DFT results

formula; space group; functional; result
Na2Be5Zn3P6; Cm, monoclinic; PBEsol; "mass density 3.117 g/cm^3; average nearest-neighbor distance ⟨dNN⟩ 2.286 Å; a-axis length 20.23 Å; lattice parameter b 3.804 Å; unit cell dimension c 6.585 Å; interaxial angle β in the conventional cell 96.03 degrees"
NaLi3C2O6; P-3m1, trigonal; HSE06; "mass density 2.098 g/cm^3; average nearest-neighbor distance ⟨dNN⟩ 1.632 Å; a-axis length 4.959 Å; unit cell dimension c 6.090 Å; mean Na–neighbor distance (6 nearest neighbors) 2.316 Å; mean Li–neighbor distance (6 nearest neighbors) 2.355 Å"
BaSrTi2O6; Fm-3m; PBEsol; "mass density 5.675 g/cm^3; average nearest-neighbor distance ⟨dNN⟩ 2.131 Å; a-axis length 7.871 Å; mean Sr–neighbor distance (12 nearest neighbors) 2.783 Å; mean Ba–neighbor distance (12 nearest neighbors) 2.783 Å"
La2AlGaO6; P2_1/c, monoclinic; PBEsol; "mass density 6.953 g/cm^3; average nearest-neighbor distance ⟨dNN⟩ 2.009 Å; a-axis length 5.450 Å; lattice parameter b 5.404 Å; unit cell dimension c 9.371 Å; interaxial angle β in the conventional cell 125.5 degrees"
Bi4TeSe3S2; Cm, monoclinic; HSE06+D3; "mass density 7.236 g/cm^3; average nearest-neighbor distance ⟨dNN⟩ 2.873 Å; a-axis length 19.88 Å; lattice parameter b 4.125 Å; unit cell dimension c 7.131 Å; interaxial angle β in the conventional cell 97.02 degrees"
TiTa2NbO8; Pmm2, orthorhombic; PBEsol; "mass density 5.104 g/cm^3; average nearest-neighbor distance ⟨dNN⟩ 1.917 Å; a-axis length 4.072 Å; lattice parameter b 6.652 Å; unit cell dimension c 7.574 Å; mean Ta–neighbor distance (5 nearest neighbors) 1.965 Å"
Ca6Sc2N2BiSb3; C2, monoclinic; r2SCAN; "mass density 4.501 g/cm^3; average nearest-neighbor distance ⟨dNN⟩ 2.623 Å; a-axis length 6.547 Å; lattice parameter b 16.07 Å; unit cell dimension c 6.547 Å; interaxial angle β in the conventional cell 92.62 degrees"
SnGe3CSi7; Cm, monoclinic; PBEsol; "mass density 3.836 g/cm^3; average nearest-neighbor distance ⟨dNN⟩ 2.239 Å; a-axis length 14.18 Å; lattice parameter b 3.787 Å; unit cell dimension c 9.173 Å; interaxial angle β in the conventional cell 106.5 degrees"
Sr3RuO5; Immm, orthorhombic; PBEsol; "mass density 5.721 g/cm^3; average nearest-neighbor distance ⟨dNN⟩ 2.177 Å; a-axis length 3.717 Å; lattice parameter b 5.863 Å; unit cell dimension c 11.83 Å; mean Sr–neighbor distance (7 nearest neighbors) 2.619 Å"
Sr3Hg2SnGe; C2/c, monoclinic; PBEsol; "mass density 6.671 g/cm^3; average nearest-neighbor distance ⟨dNN⟩ 3.012 Å; a-axis length 6.481 Å; lattice parameter b 20.29 Å; unit cell dimension c 6.484 Å; interaxial angle β in the conventional cell 92.30 degrees"
GdCu2; Fd-3m, cubic; PBEsol; "mass density 9.527 g/cm^3; average nearest-neighbor distance ⟨dNN⟩ 2.747 Å; mean Gd–neighbor distance (16 nearest neighbors) 3.079 Å"
Co2PdNiGe8; C2; r2SCAN; "mass density 7.947 g/cm^3; average nearest-neighbor distance ⟨dNN⟩ 2.454 Å; a-axis length 5.721 Å; lattice parameter b 11.04 Å; unit cell dimension c 5.716 Å; interaxial angle β in the conventional cell 90.06 degrees"
LaPt2Au2; Immm; PBEsol; "mass density 15.46 g/cm^3; average nearest-neighbor distance ⟨dNN⟩ 2.663 Å; a-axis length 4.823 Å; lattice parameter b 6.028 Å; unit cell dimension c 6.819 Å; mean Au–neighbor distance (9 nearest neighbors) 2.953 Å"
Ba2Mg2Ag2AlGa; Pm, monoclinic; r2SCAN; "mass density 4.557 g/cm^3; average nearest-neighbor distance ⟨dNN⟩ 2.900 Å; mean Ga–neighbor distance (6 nearest neighbors) 2.858 Å; mean Al–neighbor distance (6 nearest neighbors) 2.830 Å"
LaY3LuP5; Cm; r2SCAN; "mass density 5.179 g/cm^3; average nearest-neighbor distance ⟨dNN⟩ 2.815 Å; a-axis length 12.81 Å; lattice parameter b 5.746 Å; unit cell dimension c 9.058 Å; interaxial angle β in the conventional cell 135.0 degrees"
Ni2CoCu5Al8; Amm2, orthorhombic; r2SCAN; "mass density 5.976 g/cm^3; average nearest-neighbor distance ⟨dNN⟩ 2.493 Å; a-axis length 5.864 Å; lattice parameter b 5.818 Å; unit cell dimension c 11.57 Å; mean Cu–neighbor distance (8 nearest neighbors) 2.538 Å"
TaNbSn4; I422; r2SCAN; "mass density 9.261 g/cm^3; average nearest-neighbor distance ⟨dNN⟩ 2.899 Å; mean Ta–neighbor distance (10 nearest neighbors) 2.923 Å; mean Nb–neighbor distance (10 nearest neighbors) 2.923 Å"
Rh2Co5RuNi4; Cm, monoclinic; r2SCAN; "mass density 9.979 g/cm^3; average nearest-neighbor distance ⟨dNN⟩ 2.460 Å; a-axis length 5.178 Å; lattice parameter b 8.243 Å; unit cell dimension c 6.649 Å; interaxial angle β in the conventional cell 101.2 degrees"
BaSrRu2O6; P6_3/mmc, hexagonal; r2SCAN; "mass density 6.635 g/cm^3; average nearest-neighbor distance ⟨dNN⟩ 2.155 Å; a-axis length 5.678 Å; unit cell dimension c 9.378 Å; mean Ba–neighbor distance (12 nearest neighbors) 2.872 Å; mean Sr–neighbor distance (12 nearest neighbors) 2.850 Å"
Ga6NSb3As2; Pm, monoclinic; r2SCAN; "mass density 5.552 g/cm^3; average nearest-neighbor distance ⟨dNN⟩ 2.358 Å; a-axis length 7.004 Å; lattice parameter b 4.058 Å; unit cell dimension c 9.970 Å; interaxial angle β in the conventional cell 90.09 degrees"
In2Al8N8SbAs; P-4; HSE06; "mass density 4.616 g/cm^3; average nearest-neighbor distance ⟨dNN⟩ 1.993 Å; a-axis length 7.441 Å; unit cell dimension c 4.900 Å; mean As–neighbor distance (4 nearest neighbors) 2.369 Å; mean Sb–neighbor distance (4 nearest neighbors) 2.479 Å"
Ta2NiRh3; C2, monoclinic; PBEsol; "mass density 14.06 g/cm^3; average nearest-neighbor distance ⟨dNN⟩ 2.672 Å; a-axis length 4.619 Å; lattice parameter b 8.341 Å; unit cell dimension c 4.615 Å; interaxial angle β in the conventional cell 104.3 degrees"
Pt2AsN3; P2_1, monoclinic; PBEsol; "mass density 11.92 g/cm^3; average nearest-neighbor distance ⟨dNN⟩ 1.752 Å; a-axis length 5.110 Å; lattice parameter b 5.164 Å; unit cell dimension c 5.357 Å; interaxial angle β in the conventional cell 91.83 degrees"
CaHfZrIr2; I-4m2, tetragonal; r2SCAN; "mass density 10.40 g/cm^3; average nearest-neighbor distance ⟨dNN⟩ 2.788 Å; mean Hf–neighbor distance (4 nearest neighbors) 2.681 Å; mean Zr–neighbor distance (4 nearest neighbors) 2.681 Å"